Simulation summary

When an O vacancy with added 2 H near the interface of amorphous ZrO2 on amorphous Al2O3 (0.1 Å into the amorphous Al2O3 from interface 1) is calculated with TASK (remark: one site in one model; one charge is only metastable; the glass itself may hold the carrier; the passivant doesn't stay bonded at the defect; the same calculation in HSE06 missed its lab check), the transition level above valence band of amorphous ZrO2 (+3/+2) is -0.65 eV.